According to r²SCAN, Hg4Se3Te (space group P3m1) has a heat of formation of -0.2 eV/atom.

At the MS2 level, Ta2AlC MAX phase (space group P63/mmc) shows a heat of formation of -0.5 eV/atom.

At the r²SCAN level, BaFe2PbO6 (space group P4/mmm) (remark: doubtful: it includes the strain energy of another functional's geometry) shows a heat of formation of -1.8 eV/atom.

At the PET-MAD-S 1.6 (machine-learned potential) level, Nb2S5 (space group Cmmm) shows a heat of formation of -0.8 eV/atom.

According to GGA-PBE, Fe4Hf4Ge7 (space group I4/mmm) has a heat of formation of -0.5 eV/atom.

At the rev-vdW-DF2 level, BiMnO3 (space group P4mm) shows a heat of formation of -1.5 eV/atom.

According to GGA-PBE, Pb2HfSnO6 (space group P4/mmm) (remark: doubtful: it includes the strain energy of another functional's geometry) has a heat of formation of -2.0 eV/atom.

According to r²SCAN, CoPtAgAl (space group F-43m) (remark: doubtful) has a heat of formation of -0.2 eV/atom.

According to PBE+U, Ba2VFeO5 (space group Cc) has a heat of formation of -2.6 eV/atom.

According to revPBE, Pb2ZrSnO6 (space group P4/mmm) (remark: doubtful: it includes the strain energy of another functional's geometry) has a heat of formation of -1.7 eV/atom.

At the PET-OMat-S (machine-learned potential) level, TiSi4C5 (space group R3m) shows a heat of formation of -0.2 eV/atom.

According to MACE-MPA-0 (machine-learned potential), ZrGeO4 (space group C2/m) has a heat of formation of -2.6 eV/atom.

At the r²SCAN level, CoNiGeSi (space group Pmn21) (remark: doubtful: it includes the strain energy of another functional's geometry) shows a heat of formation of -0.3 eV/atom.

At the PET-OMAD-S+D3(BJ) (machine-learned potential) level, ordered In0.5Ga0.5Se0.75Te0.25 (space group P3m1) shows a heat of formation of -0.4 eV/atom.

At the revTPSS level, Sr3Co2Se5Cl2 (space group I4/mmm) (remark: doubtful: it includes the strain energy of another functional's geometry) shows a heat of formation of -1.2 eV/atom.

According to GGA-PBEsol, Hf3SnO8 (space group P4/mmm) (remark: doubtful: it includes the strain energy of another functional's geometry) has a heat of formation of -3.1 eV/atom.

According to PBE+D3(BJ), ordered In0.5Ga0.5S (space group P-6m2) has a heat of formation of -0.6 eV/atom.

At the rev-vdW-DF2 level, CdSn3Cu2O6 (space group P4mm) shows a heat of formation of -1.0 eV/atom.

According to r²SCAN, Sr3Rh2S7 (space group I4/mmm) (remark: doubtful: it includes the strain energy of another functional's geometry) has a heat of formation of -1.2 eV/atom.

According to rev-vdW-DF2, ordered TiSe0.5Te1.5 (space group P3m1) has a heat of formation of -0.7 eV/atom.

Experiment gives GeSe (Pnma) a formation enthalpy of -50.3 kJ/mol (298.15 K, fluorine combustion calorimetry). According to LDA, alpha-GeSe (space group Pnma) has a heat of formation of -0.2 eV/atom.

According to PBE+U, Cd2CoWO6 (space group P21/c) has a heat of formation of -1.7 eV/atom.

At the GGA-PBE level, ordered CoCl1.5I1.5 (space group Amm2) (remark: doubtful: it includes the strain energy of another functional's geometry) shows a heat of formation of -0.4 eV/atom.

According to GGA-PBE, TaNbS5 (space group Pm) has a heat of formation of -0.6 eV/atom.

At the MACE-MPA-0 (machine-learned potential) level, MoCo4Ni3 (space group P-4m2) shows a heat of formation of 0.0 eV/atom.

According to rSCAN, Li2TaTe2 (space group P-4m2) (remark: doubtful: it includes the strain energy of another functional's geometry) has a heat of formation of -0.3 eV/atom.

At the r²SCAN level, GeZr2TiO8 (space group I-4) (remark: doubtful: it includes the strain energy of another functional's geometry) shows a heat of formation of -3.2 eV/atom.

At the GGA-PBEsol level, Co6AgNi (space group P-6m2) shows a heat of formation of 0.2 eV/atom.

At the GGA-PBE level, ordered Mg2Si0.5Ge0.5 (space group P4/mmm) shows a heat of formation of -0.2 eV/atom.

As measured, ZrO2 (phase not stated) has a formation enthalpy of -1090 kJ/mol (298 K). At the GGA-PBE level, anatase-type ZrO2 shows a heat of formation of -3.5 eV/atom.

When SiC (F-43m) is measured, the formation enthalpy is -65.3 kJ/mol (cubic, beta, 298.15 K). According to r2SCAN+D4, β-SiC (remark: doubtful: it includes the strain energy of another functional's geometry) has a heat of formation of -0.4 eV/atom.

According to GGA-PBE, ZrFeH2 (space group Cmcm) has a heat of formation of -0.3 eV/atom.